First-principles data

B31 NiSi, (001) facet, t_film = 5.5 Å
functional: HSE
calculated energy band gap: 0.00 eV
experiment: bulk NiSi (Pnma): band gap 0 eV (metallic, no gap)

tetragonal Fr1 In1 O2 (space group I4̄2d, #122), (110) facet, t_film = 11.2 Å
functional: HISS
calculated energy band gap: 3.49 eV

MgZr2Rh (space group P4mm), (110) surface, 4.6 Å film
functional: HSE
calculated energy band gap: 0.00 eV

scheelite-type LuVO₄ (space group I4₁/a, #88), (101) facet, t_film = 13.5 Å
functional: HSE
calculated energy band gap: 4.52 eV
experiment: bulk LuVO4 (I41/amd): band gap 3.8 eV (single crystal)

monoclinic Cd1 Hg1 S1 Se1 (space group Cm, #8)
functional: B3LYP
calculated energy band gap: 1.09 eV

monoclinic Fe1 Mn1 Ni1 Pd1 (space group C2/m, #12)
functional: HSE
calculated energy band gap: 0.00 eV

Hf2SnSe6 (space group C2/m), sheet, 2 layers
functional: optB86b-vdW
calculated energy band gap: 0.38 eV

Mn8GaGe3 (space group Amm2)
functional: HSE
calculated energy band gap: 0.00 eV

ZnInGa (space group C2/m), (001) surface, 6.0 Å film
functional: HSE
calculated energy band gap: 0.00 eV

hexagonal Ag1 P1 Sr1 (space group P6₃/mmc, #194), (112̄0) facet, t_film = 4.4 Å
functional: HSE
calculated energy band gap: 1.03 eV

NaLuSe2 (space group R-3m), (11-20) surface, 6.0 Å film
functional: sX-LDA
calculated energy band gap: 1.86 eV

trigonal Hf2 S3 Se3 Zr1 (space group P31m, #157), 2D sheet, 1-layer
functional: HSE06+D3
calculated energy band gap: 1.51 eV

tetragonal Mo1 N1 Ti1 (space group I4₁md, #109), (110) facet, t_film = 7.4 Å
functional: WC
calculated energy band gap: 0.00 eV

hexagonal Al1 Si1 Y1 (space group P6̄2m, #189), (101̄0) facet, t_film = 18.1 Å
functional: rMS-RPBEl
calculated energy band gap: 0.00 eV

monoclinic Ga1 Ni2 P1 (space group P2₁/c, #14), (010) facet, t_film = 8.4 Å
functional: LDA
calculated energy band gap: 0.00 eV

triclinic Cr1 Pt7 (space group P1̄, #2)
functional: HSE
calculated energy band gap: 0.00 eV

rhombohedral Mo6 Ta1 (space group R3̄, #148), (112̄0) facet, t_film = 17.6 Å
functional: HSE12
calculated energy band gap: 0.00 eV

Sc2ZrCoCu2Al3 (space group Amm2), (010) surface, 11.3 Å film
functional: HSE
calculated energy band gap: 0.00 eV

Zn2In2GaGe (space group P1)
functional: HSE
calculated energy band gap: 0.00 eV

TiIrAu, (100) film, about 13 Å thick (on the ordered crystal's own axes)
functional: vdW-DF3-opt1
calculated energy band gap: 0.00 eV

orthorhombic Cu1 K1 S1 (space group Pnma, #62), (001) facet, t_film = 12.4 Å
functional: HISS
calculated energy band gap: 2.72 eV

Pd3Cu2 (space group C2/m)
functional: HISS
calculated energy band gap: 0.00 eV

orthorhombic Ag2 Cl3 Rb1 (space group Immm, #71), (010) facet, t_film = 8.2 Å
functional: HSEsol
calculated energy band gap: 3.60 eV

tetragonal Al2 Ca1 Cu2 (space group I4/mmm, #139), (100) facet, t_film = 8.3 Å
functional: r²SCAN
calculated energy band gap: 0.00 eV

monoclinic Br4 K1 O1 Os1 (space group C2/m, #12), 2D sheet, N = 2 layers
functional: vdW-DF-cx
calculated energy band gap: 0.00 eV

orthorhombic Ga1 In3 P3 Sb1 (space group Amm2, #38), (010) facet, t_film = 8.4 Å
functional: GGA-PBEsol
calculated energy band gap: 0.33 eV

MnIr5 (space group P2/m)
functional: TASK
calculated energy band gap: 0.00 eV

TiPd2 (space group I4/mmm)
functional: LAK
calculated energy band gap: 0.00 eV

V2Rh3Pt (space group Cmmm)
functional: optPBE-vdW
calculated energy band gap: 0.00 eV

cubic Ni1 Pd1 Sb1 (space group F4̄3m, #216), (110) facet, t_film = 8.3 Å
functional: r²SCAN
calculated energy band gap: 0.00 eV

Li2BaSiSTe3 (space group Cm)
functional: HSE12s
calculated energy band gap: 1.55 eV

In2Te (space group C2/m), (100) surface, 12.5 Å film
functional: r²SCAN
calculated energy band gap: 0.00 eV